Simulation summary

1. silver chloride (100) (Fm-3m) covered by lead selenide (100) (Fm-3m): r2SCAN+rVV10 with HSE06 band edges VBO (PbSe relative to AgCl) 1.00 eV, CBO (PbSe relative to AgCl) -1.05 eV
2. GST(0001) (P-3m1) covered by strontium sulfide (100) (Fm-3m): r2SCAN+rVV10 with HSE06 band edges VBO (SrS relative to Ge2Sb2Te5) -0.873 eV, CBO (SrS relative to Ge2Sb2Te5) 2.21 eV
3. SrIn2P2(0001) (P6_3/mmc) covered by lanthanum oxide (0001) (P-3m1): r2SCAN+rVV10 with HSE06 band edges VBO (La2O3 relative to SrIn2P2) -3.72 eV, CBO (La2O3 relative to SrIn2P2) 0.555 eV
4. Fm-3m Ar(110) on Pbca HfO2(011), fit 2: r2SCAN+rVV10 with HSE06 band edges VBO (Ar relative to HfO2) -3.83 eV, CBO (Ar relative to HfO2) 0.569 eV
5. zinc oxide (0001)B (P6_3mc) covered by RbLuO2(0001) (R-3m), lattice match 2: r2SCAN+rVV10 with HSE06 band edges VBO (RbLuO2 relative to ZnO) 2.00 eV, CBO (RbLuO2 relative to ZnO) 4.65 eV
6. Ho2O2Se(0001) (P-3m1) covered by calcium scandate (001) (Pnma): r2SCAN+rVV10 with HSE06 band edges (remark: 4f levels left out) VBO (CaSc2O4 relative to Ho2O2Se) -2.14 eV, CBO (CaSc2O4 relative to Ho2O2Se) 0.0933 eV
7. calcium selenide (100) (Fm-3m) covered by barium fluoride (110) (Fm-3m): r2SCAN+rVV10 with HSE06 band edges VBO (BaF2 relative to CaSe) -5.76 eV, CBO (BaF2 relative to CaSe) 0.226 eV
8. barium magnesium fluoride (010) (Cmc2_1) covered by zinc tungstate (110) (P2/c): r2SCAN+rVV10 with HSE06 band edges VBO (ZnWO4 relative to BaMgF4) 2.13 eV, CBO (ZnWO4 relative to BaMgF4) -2.98 eV
9. R3m InGaZnO4(11-20) on R-3m Sb2Te3(0001): r2SCAN+rVV10 with HSE06 band edges VBO (InGaZnO4 relative to Sb2Te3) -1.80 eV, CBO (InGaZnO4 relative to Sb2Te3) 0.976 eV
10. barium sulfide (100) (Fm-3m) covered by magnesium fluoride (101) (P4_2/mnm), lattice match 2: r2SCAN+rVV10 with HSE06 band edges VBO (MgF2 relative to BaS) -4.71 eV, CBO (MgF2 relative to BaS) 1.86 eV
11. tantalum oxynitride (100) (P2_1/c) covered by SrSi6N8(010) (Imm2): r2SCAN+rVV10 with HSE06 band edges VBO (SrSi6N8 relative to TaON) 1.06 eV, CBO (SrSi6N8 relative to TaON) 2.43 eV
12. P63/m PrBr3(10-10) on R-3m TlSbTe2(0001): r2SCAN+rVV10 with HSE06 band edges (remark: 4f levels left out) VBO (PrBr3 relative to TlSbTe2) -3.87 eV, CBO (PrBr3 relative to TlSbTe2) 0.331 eV